Formula & Case & Method & Remark & Shift of the vacuum level from the unmodified surface (against the potential deep in the slab) [eV] \\
\hline
initially bare wurtzite ZnO(10-10), after adsorbing 6.0 H per nm² & 1.34 nm² cell & rev-vdW-DF2//r2SCAN+rVV10 & - & -0.40 \\
initially bare monoclinic HfO2(-111), after replacing 3.1 O per nm² by S & 1.31 nm² cell & r2SCAN+rVV10 & - & 0.92 \\
Ge(111) with one H on every top Ge atom after H→I exchange of 7.2 per nm² & A = 1.25 nm² per surface cell & r2SCAN+rVV10 & this method missed its lab check on level shifts & 0.76 \\
monolayer MoS$_{2}$ with 5.7 × 10¹⁴ cm⁻² of adsorbed hydrogen & A = 1.40 nm² per surface cell & r2SCAN+rVV10 & this coverage is unstable against its neighbours, or a lower structure was missed & -0.42 \\
hydroxylated anatase TiO$_{2}$(001) with a terminal OH coverage of 4.7 per nm², in which 0.8 OH per nm² have been replaced by F & A = 1.28 nm² per surface cell & r2SCAN+rVV10 & - & 0.32 \\
Si(100)-(2×1), with one OH and one H on each dimer, and every OH on the same side of the row, after replacing 2.5 OH per nm² by F & 1.18 nm² cell & HSE06//r2SCAN+rVV10 & r2SCAN+rVV10 missed its lab check on level shifts & 0.76 \\
hydroxylated monoclinic ZrO$_{2}$ (-111) slab, 4.5 bridging OH per nm², 3.0 OH per nm² replaced by F & A = 1.33 nm² per surface cell & RPBE//r2SCAN+rVV10 & - & 0.40 \\
Si$_{0.5}$Ge$_{0.5}$(100)-(2×1) with one H per dimer atom, after substituting Cl for 3.3 H per nm² & A = 1.23 nm² per surface cell & rev-vdW-DF2//r2SCAN+rVV10 & one random arrangement of the alloy; r2SCAN+rVV10 missed its lab check on level shifts & 0.62 \\
initially clean InP(110) after adsorption of 16.3 Cl atoms per nm² & A = 1.47 nm² per surface cell & HSE06//r2SCAN+rVV10 & a rebuilt layer, which a real surface needn't reach; r2SCAN+rVV10 missed its lab check on level shifts & 1.61 \\
AlN(10-10), with one NH2 on each top Al and one H on each top N, after adsorbing 4.3 HF per nm² & A = 0.93 nm² per surface cell & rev-vdW-DF2//r2SCAN+rVV10 & - & -0.31 \\
otherwise clean (10-10) surface of β-Si$_{3}$N$_{4}$ at an adsorbed HF coverage of 3.0 nm⁻² & A = 1.32 nm² per surface cell & RPBE//r2SCAN+rVV10 & a rebuilt layer, which a real surface needn't reach & -0.24 \\
surface of amorphous Al$_{2}$O$_{3}$, initially clean, with HCl adsorbed at an areal density of 14.4 nm⁻² & A = 1.11 nm² per surface cell & RPBE//r2SCAN+rVV10 & a rebuilt layer, which a real surface needn't reach; one patch of a glass that a learned potential made & 0.47 \\
HF/MgO(100) (11.4 molecules nm⁻² adsorbed on the clean surface) & A = 1.41 nm² per surface cell & r2SCAN+rVV10 & a rebuilt layer, which a real surface needn't reach & 0.06 \\
α-cristobalite SiO$_{2}$(101) slab with 4.9 surface F per nm² plus 2 F in place of each of 0.6 O per nm² & A = 1.63 nm² per surface cell & rev-vdW-DF2//r2SCAN+rVV10 & - & 0.03 \\
(111)-oriented bixbyite-phase Y$_{2}$O$_{3}$ with HF adsorbed on its previously bare surface at an areal density of 3.1 nm⁻² & A = 1.94 nm² per surface cell & RPBE//r2SCAN+rVV10 & - & -0.69 \\
rearranged form of bare β-Ga2O3(010), after replacing 0.7 O per nm² by S & A = 1.37 nm² per surface cell & RPBE//r2SCAN+rVV10 & - & 0.05 \\
surface obtained from the bare (111) face of bixbyite-structured In$_{2}$O$_{3}$ by exchanging 5.1 O per nm² for 2 Br apiece & A = 1.78 nm² per surface cell & HSE06//r2SCAN+rVV10 & a rebuilt layer, which a real surface needn't reach & 1.88 \\
H-covered amorphous InGaZnO$_{4}$ (3.4 H/nm², initially bare) & A = 1.16 nm² per surface cell & rev-vdW-DF2//r2SCAN+rVV10 & a rebuilt layer, which a real surface needn't reach; one patch of a glass that a learned potential made & -0.84 \\